reaction Ti(N(CH3)2)3Cp(NH)* → Ti(N(CH3)2)3(Cp)* + NH* on N/Ti-terminated TiN(100)
functional: rev-vdW-DF2
remark: a much lower path may exist
Ti-N separation at the saddle point for the dissociating bond: 3.15 Å
absolute value of the transition-state imaginary frequency, frozen slab: 44 cm^-1
net QTAIM charge on the adsorbate in the transition state: -1.09 e
ZPE difference between transition state and initial state: -0.14 eV